| Formula | Method | Remark | Migration energy of the substitutional tin–rhodium vacancy complex [eV] |
|---|---|---|---|
| Sn diffusion in bulk Rh | r2SCAN meta-GGA | this method missed its lab check | 1.92 |